Q: What does DFT (r2SCAN) give for the Sc-Zr-Ni compound ScZr₂Ni (Cmcm)?
A: The bulk modulus B is 89 GPa.

Task: estimate the DFT (r2SCAN) result for the Cu-Ag compound Cu₇Ag (R-3m).
Answer: bulk modulus B 150 GPa

Task: estimate the DFT (r2SCAN) result for Y₂CrS₄ (yttrium chromium sulfide) (Pca2₁).
Answer: bulk modulus B 75 GPa

Q: What does DFT (r2SCAN) give for the Nb-Mo-Ir compound NbMo₄Ir₅ (P4/mmm)?
A: The bulk modulus B is 320 GPa.

Task: estimate the r²SCAN+rVV10 result for (C8H14N2)Cl2 (P-1).
Answer: bulk modulus B 16 GPa

Task: estimate the DFT (r2SCAN) result for TiV₄Si₃ (titanium vanadium silicide) (I4/mcm).
Answer: bulk modulus B 139 GPa

Q: What does DFT (r2SCAN) give for the Zr-Pt-Ga compound Zr₂PtGa₈ (P4/mmm)?
A: The bulk modulus B is 110 GPa.

Q: What does DFT (r2SCAN) give for LaSc2Pt4Al (R-3m)?
A: The bulk modulus B is 108 GPa.

Task: estimate the DFT (r2SCAN) result for V₅W₅Si₆ (vanadium tungsten silicide) (Amm2).
Answer: bulk modulus B 248 GPa

Q: What does r²SCAN+rVV10 give for As₂Se₂Te (C2/m)?
A: The bulk modulus B is 27 GPa.

Task: estimate the DFT (r2SCAN) result for CaMgRh2Ge2 (P-3m1).
Answer: bulk modulus B 84 GPa

Task: estimate the DFT (r2SCAN) result for the Ba-Pt-Au compound Ba₃Pt₂Au (Cmmm).
Answer: bulk modulus B 46 GPa

Task: estimate the DFT (r2SCAN) result for Sr₂AgBiO₆ (strontium silver bismuth oxide) (P2₁/c).
Answer: bulk modulus B 86 GPa

Task: estimate the DFT (r2SCAN) result for the Ni-Pt-Al compound Ni₂PtAl₃ (P-3m1).
Answer: bulk modulus B 185 GPa

Task: estimate the DFT (r2SCAN) result for K₄P₂Se₆·4H₂O (Cmce).
Answer: bulk modulus B 20 GPa

Q: What does DFT (r2SCAN) give for Co₃NiN (cobalt nickel nitride) (Pm-3m)?
A: The bulk modulus B is 213 GPa.

Task: estimate the DFT (r2SCAN) result for KH₄C₂PO₆ (P2₁).
Answer: bulk modulus B 20 GPa

Task: estimate the DFT (r2SCAN) result for Fe₂TiSi (iron titanium silicide) (Fm-3m).
Answer: bulk modulus B 251 GPa

Task: estimate the DFT (r2SCAN) result for Sc2Pt4GaSi (Amm2).
Answer: bulk modulus B 177 GPa

Task: estimate the DFT (r2SCAN) result for the Mg-Au-Ga compound Mg₂Au₆Ga (P4₂/mnm).
Answer: bulk modulus B 119 GPa

Q: What does DFT (r2SCAN) give for FeSTe (Pmn2₁)?
A: The bulk modulus B is 116 GPa.

Task: estimate the r²SCAN+U result for BiMnO₄ (bismuth manganese oxide) (I4₁md).
Answer: bulk modulus B 151 GPa

Q: What does DFT (r2SCAN) give for LaMn₃Ge₂ (lanthanum manganese germanide) (P6₃/mmc)?
A: The bulk modulus B is 74 GPa.

Task: estimate the DFT (r2SCAN) result for monoclinic BaBiO₃ (C2/m).
Answer: bulk modulus B 119 GPa
Experimentally, it has a bulk modulus of 157 GPa (high-pressure X-ray diffraction).

Q: What does r²SCAN+rVV10 give for Ag₂CdP₂S₆ (C2/c)?
A: The bulk modulus B is 40 GPa.

Task: estimate the DFT (r2SCAN) result for the Ba-Pt-Au-Ga compound Ba₂Pt₄AuGa₃ (P-4m2).
Answer: bulk modulus B 99 GPa

Q: What does DFT (r2SCAN) give for the Ca-Hf-Rh compound CaHf₄Rh₅ (P4/mmm)?
A: The bulk modulus B is 127 GPa.

Task: estimate the DFT (r2SCAN) result for the Sc-Ni-Rh compound ScNi₄Rh (F-43m).
Answer: bulk modulus B 188 GPa

Q: What does r²SCAN+rVV10 give for C₆H₈K₂O₈ (P2₁/c)?
A: The bulk modulus B is 30 GPa.

Q: What does DFT (r2SCAN) give for the La-Sn compound LaSn (Cmcm)?
A: The bulk modulus B is 60 GPa.

Q: What does DFT (r2SCAN) give for Hf₂Co₁₂P₇ (hafnium cobalt phosphide) (P-6)?
A: The bulk modulus B is 236 GPa.

Q: What does DFT (r2SCAN) give for Co₂InIr₂Ti₂Zn (P-4m2)?
A: The bulk modulus B is 191 GPa.